Calculated properties

Pd9Al2Sn intermetallic [P4/mmm]
functional: r2SCAN meta-GGA
Pd 4d orbital occupancy per atom: 9.3
DOS-weighted average of E − E_F over occupied Pd 4d states: -2.78 eV
Al 3p orbital occupancy per atom: 1.9
DOS-weighted average of E − E_F over occupied Al 3p states: -3.89 eV
Sn 5s orbital occupancy per atom: 1.4
DOS-weighted average of E − E_F over occupied Sn 5s states: -7.53 eV

Pd9InGa2 intermetallic [P4/mmm]
functional: r2SCAN meta-GGA
Pd 4d orbital occupancy per atom: 9.3
DOS-weighted average of E − E_F over occupied Pd 4d states: -2.64 eV
In 5s orbital occupancy per atom: 1.1
DOS-weighted average of E − E_F over occupied In 5s states: -6.06 eV
In 5p orbital occupancy per atom: 1.9
DOS-weighted average of E − E_F over occupied In 5p states: -3.64 eV

Pd5AgAs2 (palladium silver arsenide) [Immm]
functional: r2SCAN meta-GGA
As 4p orbital occupancy per atom: 3.4
DOS-weighted average of E − E_F over occupied As 4p states: -4.63 eV

ScPt12Sn3 intermetallic [P4/mmm]
functional: r2SCAN meta-GGA
Sn 5p orbital occupancy per atom: 2.5
DOS-weighted average of E − E_F over occupied Sn 5p states: -5.38 eV

GdZn3 [Cmcm]
functional: r2SCAN meta-GGA
Gd 5d orbital occupancy per atom: 3.0
DOS-weighted average of E − E_F over occupied Gd 5d states: -2.09 eV
Gd 4f orbital occupancy per atom: 7.1
DOS-weighted average of E − E_F over occupied Gd 4f states: -5.34 eV
Zn 3d orbital occupancy per atom: 9.9
DOS-weighted average of E − E_F over occupied Zn 3d states: -7.36 eV

RbTl3Ce2Se6 (rubidium thallium cerium selenide) [C2/m]
functional: r2SCAN+rVV10
Rb 4p orbital occupancy per atom: 6.0
centre of gravity of the occupied Rb 4p states with respect to the top of the valence band: -10.52 eV
Tl 6s orbital occupancy per atom: 1.9
centre of gravity of the occupied Tl 6s states with respect to the top of the valence band: -4.62 eV
Tl 6p orbital occupancy per atom: 1.0
Ce 5d orbital occupancy per atom: 2.1

Hg5Te4S [R3m]
functional: r2SCAN+rVV10
Hg 5d orbital occupancy per atom: 10
DOS-weighted average of E − E_F over occupied Hg 5d states: -7.11 eV
Te 5s orbital occupancy per atom: 1.9
DOS-weighted average of E − E_F over occupied Te 5s states: -11.42 eV
Te 5p orbital occupancy per atom: 4.8
DOS-weighted average of E − E_F over occupied Te 5p states: -2.57 eV

Pa3PuO8 (protactinium plutonium oxide) [Pm-3m]
functional: r2SCAN+U
Pu 5f orbital occupancy per atom: 5.2
DOS-weighted average of E − E_F over occupied Pu 5f states: -1.76 eV
O 2p orbital occupancy per atom: 4.6
DOS-weighted average of E − E_F over occupied O 2p states: -5.84 eV

La11Cu4Al9 [Cmmm]
functional: r2SCAN meta-GGA
La 5d orbital occupancy per atom: 2.3
DOS-weighted average of E − E_F over occupied La 5d states: -1.93 eV
La 4f orbital occupancy per atom: 0.2
DOS-weighted average of E − E_F over occupied La 4f states: -1.21 eV
Cu 3d orbital occupancy per atom: 9.6
DOS-weighted average of E − E_F over occupied Cu 3d states: -3.44 eV

K2MoO6P [Fmm2]
functional: r2SCAN+U
O 2p orbital occupancy per atom: 4.9
centre of gravity of the occupied O 2p states with respect to the top of the valence band: -3.60 eV

LaRh3Sn2 intermetallic [Imma]
functional: r2SCAN meta-GGA
Sn 5s orbital occupancy per atom: 1.3
DOS-weighted average of E − E_F over occupied Sn 5s states: -8.39 eV
Sn 5p orbital occupancy per atom: 2.6
DOS-weighted average of E − E_F over occupied Sn 5p states: -3.63 eV

Ba2InSn3 intermetallic [Cm]
functional: r2SCAN meta-GGA
Sn 5s orbital occupancy per atom: 1.5
DOS-weighted average of E − E_F over occupied Sn 5s states: -7.31 eV
Sn 5p orbital occupancy per atom: 3.1
DOS-weighted average of E − E_F over occupied Sn 5p states: -2.27 eV

NbNiPt6 [Fmmm]
functional: r2SCAN meta-GGA
Nb 4d orbital occupancy per atom: 4.0
DOS-weighted average of E − E_F over occupied Nb 4d states: -3.59 eV
Ni 3d orbital occupancy per atom: 8.8
DOS-weighted average of E − E_F over occupied Ni 3d states: -1.89 eV
Pt 5d orbital occupancy per atom: 8.9
DOS-weighted average of E − E_F over occupied Pt 5d states: -3.59 eV

CsCdCo2Cl8 (cesium cadmium cobalt chloride) [P-1]
functional: r2SCAN+U+rVV10
Cl 3p orbital occupancy per atom: 5.6
centre of gravity of the occupied Cl 3p states with respect to the top of the valence band: -1.84 eV

Ba2Zn3 intermetallic [Cmcm]
functional: r2SCAN meta-GGA
Ba 5p orbital occupancy per atom: 6.0
DOS-weighted average of E − E_F over occupied Ba 5p states: -14.20 eV
Zn 3d orbital occupancy per atom: 10
DOS-weighted average of E − E_F over occupied Zn 3d states: -7.38 eV

PrPdSn intermetallic [P-62m]
functional: r2SCAN meta-GGA
Sn 5p orbital occupancy per atom: 2.8
DOS-weighted average of E − E_F over occupied Sn 5p states: -2.67 eV

AlCrNbO6 [P42nm]
functional: r2SCAN+U
Al 3p orbital occupancy per atom: 0.6
centre of gravity of the occupied Al 3p states with respect to the top of the valence band: -4.65 eV
Cr 3d orbital occupancy per atom: 3.9
centre of gravity of the occupied Cr 3d states with respect to the top of the valence band: -3.18 eV
Nb 4d orbital occupancy per atom: 2.4
centre of gravity of the occupied Nb 4d states with respect to the top of the valence band: -4.47 eV

Cd2Rb2TeSe2 [C2/m]
functional: r2SCAN+rVV10
Rb 4p orbital occupancy per atom: 6.0
centre of gravity of the occupied Rb 4p states with respect to the top of the valence band: -11.72 eV
Cd 4d orbital occupancy per atom: 10
centre of gravity of the occupied Cd 4d states with respect to the top of the valence band: -8.96 eV
Te 5s orbital occupancy per atom: 1.8
centre of gravity of the occupied Te 5s states with respect to the top of the valence band: -10.33 eV

BaAgS2O8 [P-1]
functional: r2SCAN meta-GGA
Ag 4d orbital occupancy per atom: 9.4
centre of gravity of the occupied Ag 4d states with respect to the top of the valence band: -2.36 eV
Ba 5p orbital occupancy per atom: 6.0
centre of gravity of the occupied Ba 5p states with respect to the top of the valence band: -10.66 eV
S 3p orbital occupancy per atom: 1.2
centre of gravity of the occupied S 3p states with respect to the top of the valence band: -6.37 eV

Pd4Au5Bi intermetallic [C2/m]
functional: r2SCAN meta-GGA
Pd 4d orbital occupancy per atom: 9.4
DOS-weighted average of E − E_F over occupied Pd 4d states: -2.54 eV
Au 5d orbital occupancy per atom: 9.8
DOS-weighted average of E − E_F over occupied Au 5d states: -3.88 eV
Bi 6s orbital occupancy per atom: 1.8
DOS-weighted average of E − E_F over occupied Bi 6s states: -11.34 eV

CaIr2Ge4 (calcium iridium germanide) [Pnma]
functional: r2SCAN meta-GGA
Ir 5d orbital occupancy per atom: 8.1
DOS-weighted average of E − E_F over occupied Ir 5d states: -3.18 eV
Ge 4s orbital occupancy per atom: 1.5
DOS-weighted average of E − E_F over occupied Ge 4s states: -8.83 eV
Ge 4p orbital occupancy per atom: 2.8
DOS-weighted average of E − E_F over occupied Ge 4p states: -3.73 eV

GdPdBi intermetallic [F-43m]
functional: r2SCAN+rVV10
Gd 5d orbital occupancy per atom: 2.1
centre of gravity of the occupied Gd 5d states with respect to the top of the valence band: -2.77 eV
Gd 4f orbital occupancy per atom: 7.1
centre of gravity of the occupied Gd 4f states with respect to the top of the valence band: -5.78 eV
Pd 4d orbital occupancy per atom: 9.3
centre of gravity of the occupied Pd 4d states with respect to the top of the valence band: -3.69 eV

Fe2PdPt4Cu intermetallic [P4mm]
functional: r2SCAN meta-GGA
Fe 3d orbital occupancy per atom: 6.5
DOS-weighted average of E − E_F over occupied Fe 3d states: -3.40 eV
Pd 4d orbital occupancy per atom: 9.3
DOS-weighted average of E − E_F over occupied Pd 4d states: -2.62 eV
Pt 5d orbital occupancy per atom: 9.0
DOS-weighted average of E − E_F over occupied Pt 5d states: -3.43 eV

Sc3Sn2 intermetallic [P4/mbm]
functional: r2SCAN meta-GGA
Sc 3d orbital occupancy per atom: 1.8
DOS-weighted average of E − E_F over occupied Sc 3d states: -1.30 eV
Sn 5s orbital occupancy per atom: 1.4
DOS-weighted average of E − E_F over occupied Sn 5s states: -7.70 eV
Sn 5p orbital occupancy per atom: 3.3
DOS-weighted average of E − E_F over occupied Sn 5p states: -2.44 eV

HfZrNiSi2 (hafnium zirconium nickel silicide) [C2/m]
functional: r2SCAN meta-GGA
Si 3p orbital occupancy per atom: 3.0
DOS-weighted average of E − E_F over occupied Si 3p states: -3.73 eV

FeAuAl2 [P4/mmm]
functional: r2SCAN meta-GGA
Fe 3d orbital occupancy per atom: 7.1
DOS-weighted average of E − E_F over occupied Fe 3d states: -2.00 eV
Au 5d orbital occupancy per atom: 9.6
DOS-weighted average of E − E_F over occupied Au 5d states: -6.13 eV
Al 3p orbital occupancy per atom: 2.4
DOS-weighted average of E − E_F over occupied Al 3p states: -4.70 eV

AgSbSeS [P4/mmm]
functional: r2SCAN meta-GGA
Ag 4d orbital occupancy per atom: 9.8
DOS-weighted average of E − E_F over occupied Ag 4d states: -3.71 eV
Sb 5s orbital occupancy per atom: 1.9
DOS-weighted average of E − E_F over occupied Sb 5s states: -9.07 eV
Sb 5p orbital occupancy per atom: 2.5
Se 4p orbital occupancy per atom: 4.7

C11H18INO6 [P21]
functional: r2SCAN+rVV10
N 2p orbital occupancy per atom: 3.8
centre of gravity of the occupied N 2p states with respect to the top of the valence band: -5.15 eV
I 5p orbital occupancy per atom: 5.0
centre of gravity of the occupied I 5p states with respect to the top of the valence band: -0.95 eV

C14H11NO2 [P-1]
functional: r2SCAN+rVV10
C 2p orbital occupancy per atom: 2.7
centre of gravity of the occupied C 2p states with respect to the top of the valence band: -4.85 eV
H 1s orbital occupancy per atom: 0.7
centre of gravity of the occupied H 1s states with respect to the top of the valence band: -5.50 eV
O 2p orbital occupancy per atom: 4.5
centre of gravity of the occupied O 2p states with respect to the top of the valence band: -3.79 eV

Ta5Ga2Sb (tantalum gallium antimonide) [Fmmm]
functional: r2SCAN meta-GGA
Ta 5d orbital occupancy per atom: 4.1
DOS-weighted average of E − E_F over occupied Ta 5d states: -2.32 eV
Ga 4s orbital occupancy per atom: 1.0
DOS-weighted average of E − E_F over occupied Ga 4s states: -7.53 eV
Ga 4p orbital occupancy per atom: 2.5
DOS-weighted average of E − E_F over occupied Ga 4p states: -3.40 eV

Ca2PdAuP2 (calcium palladium gold phosphide) [P-6m2]
functional: r2SCAN meta-GGA
Pd 4d orbital occupancy per atom: 9.4
DOS-weighted average of E − E_F over occupied Pd 4d states: -3.14 eV
Au 5d orbital occupancy per atom: 9.6
DOS-weighted average of E − E_F over occupied Au 5d states: -5.32 eV
P 3p orbital occupancy per atom: 4.4
DOS-weighted average of E − E_F over occupied P 3p states: -2.99 eV

La5Rh2Ag2 intermetallic [Cmce]
functional: r2SCAN meta-GGA
Ag 4d orbital occupancy per atom: 9.7
DOS-weighted average of E − E_F over occupied Ag 4d states: -5.19 eV